N-Nb2O5 (space group C2/m, No. 12); a calculation of effective masses (r²SCAN on HSE06's structure, without spin-orbit coupling) (remark: or more); hole effective mass in the heaviest direction 50 mₑ
FHMgO (space group Pnma, No. 62); r2SCAN (remark: or more); hole effective mass in the heaviest direction 50 mₑ
BaPb3Te4 (space group R-3m); r²SCAN+rVV10; hole effective mass in the heaviest direction 1.60 mₑ; energy separation to the next band at the valence band maximum 0.52 eV; minimum energy spacing between the highest and second-highest valence bands near the band edge 0.17 eV; abs(Ev↑ − Ev↓) 0.00 eV
Cu3S2Se2V (space group Cmm2, No. 35); r2SCAN; hole effective mass in the heaviest direction 0.84 mₑ; energy separation to the next band at the valence band maximum 0.02 eV; minimum energy spacing between the highest and second-highest valence bands near the band edge 0.00 eV; abs(Ev↑ − Ev↓) 0.00 eV
Ba4Br4Si (space group C2/m, No. 12); a calculation of effective masses (r²SCAN on HSE06's structure, without spin-orbit coupling) (remark: or more); hole effective mass in the heaviest direction 50 mₑ
Mg2Te3O8 (space group C2/c); r2SCAN; hole effective mass in the heaviest direction 4.46 mₑ; energy separation to the next band at the valence band maximum 0.36 eV; minimum energy spacing between the highest and second-highest valence bands near the band edge 0.12 eV; abs(Ev↑ − Ev↓) 0.00 eV
luzonite-type As4GaIn3 (space group P-43m, No. 215); r²SCAN+rVV10; hole effective mass in the heaviest direction 0.45 mₑ; energy separation to the next band at the valence band maximum 0.00 eV; minimum energy spacing between the highest and second-highest valence bands near the band edge 0.00 eV; abs(Ev↑ − Ev↓) 0.00 eV
AlAs4In3 (space group P-43m, No. 215); r²SCAN+rVV10; hole effective mass in the heaviest direction 0.51 mₑ; energy separation to the next band at the valence band maximum 0.00 eV; minimum energy spacing between the highest and second-highest valence bands near the band edge 0.00 eV; abs(Ev↑ − Ev↓) 0.00 eV
Ca2Pb3O8 (space group C2/m); r2SCAN; hole effective mass in the heaviest direction 23.42 mₑ; energy separation to the next band at the valence band maximum 0.12 eV; minimum energy spacing between the highest and second-highest valence bands near the band edge 0.03 eV; abs(Ev↑ − Ev↓) 0.00 eV
hexagonal CdS; r2SCAN; hole effective mass in the heaviest direction 1.46 mₑ; energy separation to the next band at the valence band maximum 0.00 eV; minimum energy spacing between the highest and second-highest valence bands near the band edge 0.00 eV; abs(Ev↑ − Ev↓) 0.00 eV; vs experiment: hole mass = 0.81 m_e (300 K)
BaCdF4 (space group Cmc21, No. 36); r²SCAN+rVV10 (remark: or more); hole effective mass in the heaviest direction 50 mₑ
InNaS2 (space group R-3m, No. 166); r²SCAN+rVV10; hole effective mass in the heaviest direction 5.20 mₑ; energy separation to the next band at the valence band maximum 0.62 eV; minimum energy spacing between the highest and second-highest valence bands near the band edge 0.00 eV; abs(Ev↑ − Ev↓) 0.00 eV
LaS6Y3 (space group P21/m, No. 11); r²SCAN+rVV10; hole effective mass in the heaviest direction 1.68 mₑ; energy separation to the next band at the valence band maximum 0.47 eV; minimum energy spacing between the highest and second-highest valence bands near the band edge 0.37 eV; abs(Ev↑ − Ev↓) 0.00 eV